| compound | symmetry | case | method | remark | surface energy [J m-2] |
|---|---|---|---|---|---|
| Ba2GaSe | Cmcm | (001) surface, 4.5 Å film | PET-OMAD-S (machine-learned potential) | - | 0.46 |
| Ni3Cu | P4/mmm, #123 | (110) surface plane, 5.2 Å thick layer | r²SCAN | - | 2.40 |
| ZrNH | F-43m | (110) surface, 8.8 Å film | LDA | doubtful: it includes the strain energy of another functional's geometry | 1.61 |
| PtAg8 | I4/mmm | (001) surface, 6.0 Å film | SOGGA | doubtful: it includes the strain energy of another functional's geometry | 1.33 |
| BaCaZn | I4mm | (100) surface, 13.5 Å film | r²SCAN | - | 0.60 |
| SrPd4Si4 | I4/m, #87 | (100) surface plane, 8.3 Å thick layer | PET-OMat-S (machine-learned potential) | - | 1.07 |
| SrSbS2I | P21/m, #11 | (010) surface plane, 7.9 Å thick layer | r²SCAN | doubtful: it includes the strain energy of another functional's geometry | 0.28 |
| TiRuPtAl | P4mm, #99 | (110) surface plane, 6.6 Å thick layer | GGA-PBEsol | - | 1.83 |
| AuSn | P4/mmm, #123 | (110) surface plane, 14.6 Å thick layer | PBEsol+D3(BJ) | doubtful: it includes the strain energy of another functional's geometry | 1.02 |
| Ba2CaRuO6 | Fm-3m | (110) surface, 5.9 Å film | GGA-PBEsol | not the ground state | 0.90 |
| RuNi4 | I4/m, #87 | (110) surface plane, 7.9 Å thick layer | GGA-PBEsol | - | 2.81 |
| Hf6CoPd2 | Amm2, #38 | (010) surface plane, 6.9 Å thick layer | r2SCAN+rVV10 | doubtful: it includes the strain energy of another functional's geometry | 1.86 |
| Sr3Pd2As3 | Cmcm, #63 | (010) surface plane, 11.2 Å thick layer | r²SCAN | - | 0.64 |
| ordered In0.8Ga0.2N | Imm2, #44 | (100) surface plane, 3.4 Å thick layer | r2SCAN+SOC | - | 1.28 |
| Y6BiSe5 | C2/m | (010) surface, 12.3 Å film | BEEF-vdW | doubtful: it includes the strain energy of another functional's geometry | 0.85 |
| MgZnGa | P-6m2 | (11-20) surface, 13.0 Å film | MS-PBEl | doubtful: it includes the strain energy of another functional's geometry | 0.88 |
| AgCdAlTe3 | Cm, #8 | (010) surface plane, 11.1 Å thick layer | HISS+SOC | doubtful: it includes the strain energy of another functional's geometry | 0.27 |
| BaSrSi | Pnma, #62 | (100) surface plane, 4.2 Å thick layer | HSE06 | - | 0.47 |
| Ag4SiSe4 | Cm | (010) surface, 17.6 Å film | MS-PBEl | doubtful: it includes the strain energy of another functional's geometry | 0.07 |
| SrMg2Y | P4/mmm, #123 | (110) surface plane, 5.6 Å thick layer | MACE-MPA-0 (machine-learned potential) | - | 0.60 |
| PdNi3 | R-3m, #166 | (10-10) surface plane, 5.2 Å thick layer | PET-OMat-S (machine-learned potential) | - | 1.92 |
| Ir2ZnGa | P4/mmm, #123 | (110) surface plane, 8.5 Å thick layer | HSE06 | doubtful: it includes the strain energy of another functional's geometry | 2.10 |
| Pd7Al3 | C2/m, #12 | (110) surface plane, 11.6 Å thick layer | r2SCAN+D3(BJ) | doubtful: it includes the strain energy of another functional's geometry | 2.20 |
| Na2Li2PbSb2 | R-3m, #166 | (10-11) surface plane, 8.4 Å thick layer | PET-MAD-S 1.6+D3(BJ) (machine-learned potential) | - | 0.65 |